Calculated properties

## a free-standing (011) film of 8 cation layers cut from polar orthorhombic (Pca21) ZrO2, polar axis c, bare, faces named by its polarization as cut
r2SCAN on r2SCAN+rVV10 geometries results
remark: not checked against measurements
energy of the crystal that it was cut from relative to the bulk monoclinic (P21/c) phase: 50.0 meV per cation

## a free-standing (001) film of 6 cation layers cut from polar orthorhombic (Pca21) HfO2, polar axis c, bare, faces named by its polarization as cut
r2SCAN+rVV10 results
remark: not checked against measurements
energy of the crystal that it was cut from relative to the bulk monoclinic (P21/c) phase: 44.8 meV per cation

## t-Hf0.5Zr0.5O2 (001) slab in vacuum (P42/nmc, 2 cation layers), 3.6 × 3.6 × 5.2 Å cell setting, Hf/Zr ordered in alternate layers, 2 O removed per 26 Å² of each surface and 2 F added per atom removed
HSE06 on r2SCAN+rVV10 geometries results
remark: not checked against measurements
energy of the crystal that it was cut from relative to the bulk monoclinic (P21/c) phase: 124.3 meV per cation